RPBE ΔSCF on r²SCAN+rVV10 geometries run on bare NiSi (010) substrate (Pnma axes, b < a, c), Cl atom (bonded to Si of the surface) of reacted BCl3 (split into BCl2 (on Ni and Si) and Cl (on Si)), adsorption density 0.89 nm⁻² (remark: its lab check passed, but had no case like this; the thin slab distorts; the surface is metastable, as it has a lower form; other products may be lower) finished: Cl 2p3/2 binding energy (referenced to the Fermi level, calibrated to one measured line) = 198.47 eV
HSE06 ΔSCF on r²SCAN+rVV10 geometries run on Al2O3(0001) (α phase, clean surface), Cl atom (bonded to Mo, and to Al of the surface; one of 2 alike) of intact adsorbed MoOCl4, adsorption density 0.73 nm⁻² (remark: its lab check passed, but had no case like this; partly dissociated, with a bond stretched by over 18%; a bond of the surface opens) finished: BE(Cl 2p3/2) relative to E_vac of the surface prior to adsorption (single-line experimental calibration) = 204.53 eV
PBEsol ΔSCF on r²SCAN+rVV10 geometries run on clean (-111) face of HfO2 in the monoclinic phase, Cl atom (in ClMoO2; bonded to Mo) of the adsorbed product of the step MoO2Cl2 → MoO2Cl* + Cl*, adsorption density 0.76 nm⁻² (remark: its lab check passed, but had no case like this; the product may have lower forms) finished: BE(Cl 2p3/2) relative to E_vac of the surface prior to adsorption (single-line experimental calibration) = 204.91 eV
PBEsol ΔSCF on r²SCAN+rVV10 geometries run on dried a-SiO2 slab with a free OH coverage of 1.4 nm⁻² and strained Si exposed at the surface, Cl atom (in C3H7Cl2Si; bonded to Si; accepting an H bond from O; one of 2 alike) of reacted Si(nPr)Cl3 (split into C3H7Cl2Si (on O) and Cl (on Si)), adsorption density 0.69 nm⁻² (remark: its lab check passed, but had no case like this; one small patch, and a learned potential made the glass; the surface is metastable, as it has a lower form; other products may be lower) finished: BE(Cl 2p3/2) relative to E_vac of the surface prior to adsorption (single-line experimental calibration) = 205.70 eV